Simulation summary

1. β-gallium sesquioxide (C2/m, No. 12), zinc at the gallium position (ZnGa), Ga tetrahedral site, q = -1, defect density 1e20 cm⁻³, without phonon–carrier scattering, orientation-averaged: PBEsol (partly with r²SCAN force constants) + T-matrix and Boltzmann transport (remark: the same calculation in r2SCAN missed its lab check on dopants that give free carriers; the defect's scattering is probably a little low) lattice thermal conductivity (LTC) at T = 200 K 26.3 W m-1 K-1, lattice thermal conductivity (LTC) at T = 400 K 11.7 W m-1 K-1, lattice thermal conductivity (LTC) at T = 600 K 7.65 W m-1 K-1
2. single gas-phase pair of neutral Si and Sb atoms, lowest electronic state found, unrestricted calculation: scalar-relativistic r²SCAN expectation value of the S² operator with the atoms 2.2 Å apart 0.76
3. aqueous Ge(GeH3)F2-H, before any attack on the bond shown by the dash: B3LYP-D4/C-PCM Ge–H distance to the leaving group 1.536 Å
4. the gas-phase dissociative electron attachment e⁻ + MgCl(NHtBu) → Mg(NHtBu)⁻ + Cl: r²SCAN-D4//ωB97X-D3(BJ) (remark: not checked against measurements) thermodynamic threshold (T = 0 K) 3.85 eV
5. polar orthorhombic (Pca21) ZrO2 with Mg on 3.12% of the cation sites and compensating vacancies on 1.56% of the O sites, (111)-oriented film, ε = +1% (biaxial), one Zr31MgO63 special quasirandom structure, monodomain, x1 along the long cell axis, x3 along P referenced to fluorite: LDA (remark: not checked against measurements) effective thin-film piezoelectric coefficient d33,f (substrate-clamped, along the surface normal) -0.09 pm/V
6. elemental silicon-I, substitutional selenium atom (SeSi), q = +1, 1 unpaired spin, defect density 1e20 cm⁻³, without phonon-carrier scattering: r²SCAN + T-matrix and Boltzmann transport (remark: this method missed its lab check on dopants that give free carriers; leaves out scattering by the defect's spin or reorientation) average phonon-defect scattering rate at 1 THz 0.33 ns⁻¹, average phonon-defect scattering rate at 1.5 THz 2.0 ns⁻¹, average phonon-defect scattering rate at 2 THz 9.0 ns⁻¹, average phonon-defect scattering rate at 3 THz 250 ns⁻¹, average phonon-defect scattering rate at 4 THz 160 ns⁻¹, average phonon-defect scattering rate at 6 THz 150 ns⁻¹
7. adsorbate-free W (110) facet, N atom (bonded to 2 H and N, and to W of the surface; one of 2 alike) of intact adsorbed N2H4, at a coverage of 0.88/nm²: r²SCAN ΔSCF on r²SCAN+rVV10 geometries (remark: not checked against measurements) N 1s CLS (reference: N bonded to 2 H and N in N2H4 gas, adsorbate-free surface WF added) 0.22 eV, initial-state contribution to the N 1s core-level shift relative to N bonded to 2 H and N in gas-phase N2H4 (work function of the adsorbate-free surface added) 3.90 eV, N 1s final-state shift vs. N bonded to 2 H and one N in gas-phase N2H4 after addition of the adsorbate-free substrate's work function -3.68 eV
8. bare (110) face of molybdenum, reaction MoO2Cl2 → MoO2Cl2* (between the inhibitors) at a full inhibitor layer of butylamine (bound by BuNH2 → C4H10N* + ½ H2; 5.9 per nm²), at a gas pressure of 10 Pa, in a 1.54 nm² simulation cell: transition-state theory on rev-vdW-DF2//r²SCAN+rVV10 (remark: not checked against measurements; from a constrained structure, not a true saddle; the adsorbed precursor is ionized, so this holds only at about one per cell; the inhibitors move aside, over an unknown barrier; the top may be a constrained point on the way into the layer; with estimated vibrations) base-10 logarithm of the per-site net rate in s⁻¹ at 250 °C, assuming no competing reactions -18.5, base-10 logarithm of the per-site net rate in s⁻¹ at 400 °C, assuming no competing reactions -14.5, base-10 logarithm of the per-site net rate in s⁻¹ at 550 °C, assuming no competing reactions -11.9
9. amorphous phase of In-Ga-Zn-O with 10:1:1 cation stoichiometry, O atom (bonded to 3 In and 1 Ga; 3.83 Å from the defect) at interstitial H (charge -1; as H on metal; nearest metals In at 1.8 Å, In at 2.0 Å, Ga at 3.2 Å, In at 3.3 Å and Zn at 3.5 Å): HSE06 on r²SCAN geometries (remark: such values missed their lab check; a learned potential made the glass; usually not the lowest form at this charge) ¹⁷O C_Q 1.48 MHz
10. gaseous cyclo[C(CH3)(SiCl3)CHCHCHCH], 10 Pa in 100 Pa N2: unimolecular rate theory on r²SCAN-D4//PBE0-D3(BJ) (remark: the same calculation in ωB97M-V missed its lab check on main-group rates; faster routes may be missing) log10(k_max / s⁻¹) for total one-step unimolecular decomposition at 100 °C, with k_max an upper bound -16.2, log10(k_max / s⁻¹) for total one-step unimolecular decomposition at 200 °C, with k_max an upper bound -8.4, log10(k_max / s⁻¹) for total one-step unimolecular decomposition at 300 °C, with k_max an upper bound -3.4, log10(k_max / s⁻¹) for total one-step unimolecular decomposition at 400 °C, with k_max an upper bound 0.1, lower bound on the temperature at which the total one-step unimolecular decomposition rate reaches 0.01 s⁻¹ 335 °C
11. IGZO (R3m, No. 160), titanium at the indium position (TiIn), orientationally averaged, ordered configuration, 1×10²⁰ cm⁻³ defects in the +1 charge state, without scattering by free carriers: r²SCAN + T-matrix and Boltzmann transport (remark: this method missed its lab check on dopants that give free carriers; the change in the bonds probably reaches beyond the atoms calculated; the real, disordered material conducts heat much less well) phonon thermal conductivity at 300 K with the defect's mass mismatch but unchanged force constants 23.6 W m-1 K-1
12. amorphous In-Ga oxide (In:Ga = 3:1), O atom (neighbours In at 2.13 Å (which has 6 O), In at 2.16 Å (6 O), In at 2.16 Å (6 O), In at 2.18 Å (6 O)), defect-free, quenched sample 1, 1 eV broadening, energy scale calibrated to ZnO's measured peak: LAK with a full core hole on r²SCAN geometries (remark: such values missed their lab check; a learned potential made the glass) O K-edge absorption onset at a cross section of 0.25 Mb 532.36 eV, centre of gravity of the oxygen K-edge X-ray absorption spectrum over 528–548 eV 538.27 eV, 1st peak energy in O K-XANES (of 2 peaks) 534.4 eV, hν at the 2nd of 2 O K-edge absorption maxima 538.6 eV
13. polar orthorhombic (Pca21) Hf0.5Zr0.5O2 with Ge on 6.25% of the cation sites, (111) film at 0% biaxial strain, one quasi-random Hf15Zr15Ge2O64 cell, uniform polarization reversal with the polar and spacer layers swapping roles: r²SCAN+rVV10 (remark: another path to the same state is lower) V‡ per cation site 34.70 Å3, calculated bandgap energy (at the transition state) 4.7 eV
14. atomic F adsorbed on graphite(0001), surface coverage 0.77 /nm²: r²SCAN+rVV10 total Bader charge summed over the adsorbate atoms, net of nuclear charge -0.59 e, change in surface work function due to the adsorbate 0.76 eV, adsorbate magnetic moment, Hirshfeld spin analysis, magnitude 0.00 μ_B
15. amorphous Si3N4 with 4.3×10¹⁴ cm⁻² NH2 and 4.3×10¹⁴ cm⁻² NH, (cyclopentadienyl)tris(dimethylamido)hafnium adsorbed on a full inhibitor layer of butylamine (bound by BuNH2 → C4H11N*; 1.7 per nm²), surface cell area 1.16 nm²: transition-state theory on r²SCAN+rVV10 (remark: not checked against measurements; one patch of a glass that a learned potential made; the slab has a lower form; with estimated vibrations) Arrhenius activation energy E_a,des for desorption of the intact molecule, T = 250 °C 0.95 eV, log10(A_des / s⁻¹) for molecular desorption at 250 °C 19.1, log10 of the rate constant for non-dissociative desorption in s⁻¹ at 150 °C 7.8, log10 of the rate constant for non-dissociative desorption in s⁻¹ at 250 °C 9.9, log10 of the rate constant for non-dissociative desorption in s⁻¹ at 350 °C 11.4
16. the aqueous cleavage of the Si-N bond of Si(NH2)2F-NHSiH3 (a cluster model of silicon nitride) by acid hydrolysis with H3O⁺, 6 further explicit waters, etchant at 1 mol/L, associative path: PBE0-D3(BJ)/SMD//B3LYP-D4 (remark: this method missed its lab check; the change with temperature is unreliable; probably overstates the barrier, as another protonated group would leave first; ωB97M-V's Si-N barriers are far below those from measured etch rates) log10(k_Eyring/s⁻¹) per bond at 80 °C with 1 mol/L etchant 8.6, log10(k_Eyring/s⁻¹) per bond at 160 °C with 1 mol/L etchant 7.9